Calculated properties

With HSE06 hybrid DFT, we obtain for Al2C2Hf3Zr (space group P3m1, no. 156) (cell parameters taken from ZrNb3Al2C2) a density of states within about 0.2 eV of the Fermi level of 0.264 states/eV per atom.
Calculations on CuPd2Sc3 (space group P4/mmm, no. 123) with DFT-LDA yield a density of states within about 0.2 eV of the Fermi level of 0.693 states/eV per atom.
Calculations on B2InLa2N2Ni (space group P-4m2, no. 115) with HSE06 hybrid DFT yield a density of states within about 0.2 eV of the Fermi level of 0.271 states/eV per atom.
With r2SCAN meta-GGA, we obtain for TaTi2SiC4 (space group P3m1) (-0.8% uniaxial strain along [0001]) a density of states within about 0.2 eV of the Fermi level of 0.262 states/eV per atom, an energy relative to the unstrained cell of 0.548 meV/atom and a uniaxial stress, positive in tension of -1.774 GPa.
Calculations on Al2At3 (space group I41/amd, no. 141) (cell parameters taken from Tl2At3) with MVS (remark: doubtful: the k-mesh, or the interpolation on it, may be too coarse) yield a density of states within about 0.2 eV of the Fermi level of 0.202 states/eV per atom.
With TPSS, we obtain for AsHfP (space group P4/nmm, no. 129) a density of states within about 0.2 eV of the Fermi level of 0.344 states/eV per atom.
With HSE06 hybrid DFT, we obtain for CaY3 (space group P4/mmm, no. 123) a density of states within about 0.2 eV of the Fermi level of 1.279 states/eV per atom and a mean Fermi velocity of 2.236 10⁵ m/s.
Calculations on Au3Nb2Ta (space group P4/mmm, no. 123) with r2SCAN meta-GGA yield a density of states within about 0.2 eV of the Fermi level of 0.701 states/eV per atom, a Drude plasma energy (mean over directions) of 6.662 eV, a Drude plasma energy (in the basal plane) of 7.367 eV, a Drude plasma energy (along c) of 4.962 eV, a resistivity times mean free path, ρλ (mean over directions) of 7.647 10⁻¹⁶ Ω m² and a resistivity times mean free path, ρλ (in the basal plane) of 6.129 10⁻¹⁶ Ω m².
With TASK, we obtain for TiV2Ir (space group P42/mmc) a density of states within about 0.2 eV of the Fermi level of 0.748 states/eV per atom.
Calculations on AlBIr4Mg4 (space group C2/m, no. 12) with r2SCAN meta-GGA yield a density of states within about 0.2 eV of the Fermi level of 0.320 states/eV per atom.
With DFT-LDA, we obtain for LaNi2Si2 (space group I4/mmm, no. 139) a density of states within about 0.2 eV of the Fermi level of 0.796 states/eV per atom.
Calculations on CrB-type yttrium monosilicide with DFT-LDA yield a density of states within about 0.2 eV of the Fermi level of 0.534 states/eV per atom and a mean Fermi velocity of 4.287 10⁵ m/s.
With r2SCAN meta-GGA, we obtain for GeSi (space group P63/mmc, no. 194) a density of states within about 0.2 eV of the Fermi level of 0.320 states/eV per atom, a mean Fermi velocity of 12.14 10⁵ m/s and an energy relative to the zinc blende structure of 454.1 meV/atom.
With r2SCAN meta-GGA, we obtain for GaNb2Ti (space group P42/mmc, no. 131) a density of states within about 0.2 eV of the Fermi level of 1.254 states/eV per atom.
With HSE06 hybrid DFT, we obtain for CuMg4Rh (space group I422, no. 97) a density of states within about 0.2 eV of the Fermi level of 0.172 states/eV per atom, a shear modulus (Hill average) of 36.44 GPa, a Young's modulus (Hill average) of 91.72 GPa, an elastic constant C11 of 99.76 GPa, an elastic constant C12 of 56.80 GPa and an elastic constant C13 of 34.19 GPa.
With r2SCAN meta-GGA, we obtain for CLa2P3 (space group Imm2, no. 44) a density of states within about 0.2 eV of the Fermi level of 0.365 states/eV per atom.
With HSEsol+SOC, we obtain for Au2InSb (space group Pm, no. 6) (ε_[010] = +0.75%, uniaxial) (remark: doubtful: it relaxed to a cell whose proportions differ from the given one's by over 8%) a density of states within about 0.2 eV of the Fermi level of 0.334 states/eV per atom, a mean Fermi velocity of 10.00 10⁵ m/s, an energy relative to the unstrained cell of 0.109 meV/atom and a uniaxial stress, positive in tension of 0.216 GPa.
Calculations on InLaMgSr (space group F-43m, no. 216) with HSE06 hybrid DFT yield a density of states within about 0.2 eV of the Fermi level of 0.515 states/eV per atom and a mean Fermi velocity of 4.037 10⁵ m/s.
With r2SCAN meta-GGA, we obtain for Ge3Sn (space group R-3m, no. 166) a density of states within about 0.2 eV of the Fermi level of 0.031 states/eV per atom.
With optB88-vdW, we obtain for AsTi2 (space group P-62m, no. 189) (remark: doubtful: the average over energy may be far from the value at the Fermi level itself, and can even change the other way) a density of states within about 0.2 eV of the Fermi level of 1.225 states/eV per atom.
With optB88-vdW, we obtain for La3Zn2Si (space group P4/mmm) a density of states within about 0.2 eV of the Fermi level of 1.067 states/eV per atom.
Calculations on CMgNiRh2 (space group P4/mmm, no. 123) ((110)-plane biaxial strain: -0.8%) with DFT-LDA yield a density of states within about 0.2 eV of the Fermi level of 0.275 states/eV per atom, an energy relative to the unstrained cell of 1.868 meV/atom and a mean in-plane stress, positive in tension of -3.115 GPa.
With LAK, we obtain for BaCoNiP2 (space group I-4m2, no. 119) a density of states within about 0.2 eV of the Fermi level of 0.516 states/eV per atom, a spin polarisation near the Fermi level of 26.74 % and a largest spin moment on one atom of 1.364 μB.
Calculations on Sr2CoAuC (space group P4/mmm) with HSE06 hybrid DFT yield a density of states within about 0.2 eV of the Fermi level of 0.367 states/eV per atom, a shear modulus (Hill average) of 32.86 GPa, a Young's modulus (Hill average) of 84.56 GPa, an elastic constant C11 of 119.9 GPa, an elastic constant C12 of 26.74 GPa and an elastic constant C13 of 16.05 GPa.
With SOGGA11, we obtain for V2CSn (space group P63/mmc) (on the lattice of V2CGe) a density of states within about 0.2 eV of the Fermi level of 0.698 states/eV per atom.
Calculations on AsC2GeZr4 (space group P-6m2, no. 187) with GGA-PBEsol (remark: doubtful: the average over energy may be far from the value at the Fermi level itself, and can even change the other way) yield a density of states within about 0.2 eV of the Fermi level of 0.367 states/eV per atom.
With GGA-PBEsol, we obtain for NSn4 (space group Cmmm, no. 65) a density of states within about 0.2 eV of the Fermi level of 0.461 states/eV per atom.
With r2SCAN meta-GGA, we obtain for Sc3SrZn2 (space group P4/mmm, no. 123) a density of states within about 0.2 eV of the Fermi level of 1.160 states/eV per atom, a Drude plasma energy (mean over directions) of 3.190 eV, a Drude plasma energy (in the basal plane) of 3.333 eV, a resistivity times mean free path, ρλ (mean over directions) of 14.25 10⁻¹⁶ Ω m², a resistivity times mean free path, ρλ (in the basal plane) of 12.99 10⁻¹⁶ Ω m² and a resistivity times mean free path, ρλ (along c) of 17.69 10⁻¹⁶ Ω m².
Calculations on WZr4 (space group I4/m, no. 87) (cell parameters taken from Ti4W) with r²SCAN+rVV10 yield a density of states within about 0.2 eV of the Fermi level of 1.014 states/eV per atom.
Calculations on CaLiSn (space group I4/mmm, no. 139) with WC yield a density of states within about 0.2 eV of the Fermi level of 0.639 states/eV per atom.
Calculations on Mg4RhCu3 (space group P4/mmm) with WC yield a density of states within about 0.2 eV of the Fermi level of 0.428 states/eV per atom.
With HSE06 hybrid DFT, we obtain for HfMg2Pt3 (space group P4/mmm, no. 123) a density of states within about 0.2 eV of the Fermi level of 0.266 states/eV per atom.